elemental silicon (#227), Cr interstitial at the perfect screw dislocation, Burgers vector 1/2⟨110⟩, line along ⟨110⟩, core structure: glide set, reconstructed with a double period, one defect per 15.4 Å of line by HSE06 on r²SCAN geometries (remark: the same calculation in r2SCAN missed its lab check; the clean core has a lower form, which was corrected for) -> binding energy to the dislocation (positive if they attract, charge +1) 0.78 eV
carborundum (#186), Si-site Sn impurity at the basal 30° Shockley partial dislocation with C core, 4H polytype, Burgers vector 1/3⟨1-100⟩, line along ⟨11-20⟩, glide plane (0001), core structure: glide set, with its core atoms paired along the line, one defect per 12.3 Å of line by HSE06 on r²SCAN geometries (remark: the same calculation in r2SCAN missed its lab check in Si) -> binding energy to the dislocation (positive if they attract, charge 0) 0.78 eV